Simulation summary

Cs$_{2}$GeSeTe in P2$_{1}$/m by PBEsol → theoretical density 4.314 g cm⁻³, average nearest-neighbor distance 2.931 Å, lattice constant a 9.480 Å, b lattice parameter 4.397 Å, c-axis lattice parameter 10.23 Å, angle β between the conventional lattice vectors a and c 100.3 deg
Lu$_{3}$Zn$_{2}$Ga in P4/mmm by r2SCAN → theoretical density 9.680 g cm⁻³, average nearest-neighbor distance 2.993 Å, lattice constant a 3.462 Å, c-axis lattice parameter 10.38 Å, ⟨d⟩ from the Lu site to its 8 NNs 2.998 Å
VPt$_{2}$Al in Fm$\bar{3}$m by r2SCAN → theoretical density 13.10 g cm⁻³, average nearest-neighbor distance 2.681 Å, lattice constant a 6.192 Å, ⟨d⟩ from the Pt site to its 8 NNs 2.681 Å
Cd2Hg4SOTe4 in C2 by r2SCAN → theoretical density 7.356 g cm⁻³, average nearest-neighbor distance 2.572 Å, lattice constant a 6.281 Å, b lattice parameter 18.12 Å, c-axis lattice parameter 6.289 Å, angle β between the conventional lattice vectors a and c 90.16 deg